Computed values

Compound & Space group & System & Method & Remark & Result \\
\hline
Al$_2$SbCl & #187 & - & rev-vdW-DF2 & - & density of states within about 0.2 eV of the Fermi level 0.268 states/eV per atom \\
Heusler MnNi$_2$Sn & - & - & r2SCAN+rVV10 & - & density of states within about 0.2 eV of the Fermi level 0.519 states/eV per atom; mean Fermi velocity 5.683 10⁵ m/s; spin polarisation near the Fermi level -25.07 %; largest spin moment on one atom 3.823 μB \\
InGa$_4$AsSb$_4$ & #160 & - & vdW-DF-C09 & - & density of states within about 0.2 eV of the Fermi level 0.047 states/eV per atom \\
Nb$_5$CN$_4$ & #166 & external pressure of 5 GPa & DFT (LDA) & - & density of states within about 0.2 eV of the Fermi level 0.414 states/eV per atom \\
SbNbS4 & Cm & - & PBE+D3(BJ) & - & density of states within about 0.2 eV of the Fermi level 0.241 states/eV per atom \\
CdAl & #227 & - & DFT (LDA) & doubtful & density of states within about 0.2 eV of the Fermi level 0.343 states/eV per atom \\
CoNi$_2$Al$_3$ & #123 & under +6.75% shear between [100] and [001] & DFT (PBEsol) & - & density of states within about 0.2 eV of the Fermi level 0.486 states/eV per atom; energy relative to the unstrained cell 22.68 meV/atom; shear stress 9.203 GPa \\
RhSi & P21/c & - & DFT (PBEsol) & doubtful: the average over energy may be far from the value at the Fermi level itself, and can even change the other way & density of states within about 0.2 eV of the Fermi level 0.092 states/eV per atom \\
HgTiNSb & #156 & - & DFT (PBE) & doubtful & density of states within about 0.2 eV of the Fermi level 0.114 states/eV per atom \\
HfVO$_4$ & #65 & biaxially strained by -1.5% in the (001) plane & DFT (PBEsol) & - & density of states within about 0.2 eV of the Fermi level 0.522 states/eV per atom; spin polarisation near the Fermi level 99.98 %; largest spin moment on one atom 1.010 μB; mean in-plane stress, positive in tension -5.407 GPa \\
ZrTiPt$_2$Si$_4$ & #6 & biaxially strained by -1.5% in the (010) plane & DFT (PBE) & - & density of states within about 0.2 eV of the Fermi level 0.369 states/eV per atom; energy relative to the unstrained cell 4.590 meV/atom; mean in-plane stress, positive in tension -3.108 GPa \\
Hf$_3$TiN$_4$ & #12 & biaxially strained by +1.5% in the (010) plane & DFT (PBEsol) & - & density of states within about 0.2 eV of the Fermi level 0.372 states/eV per atom \\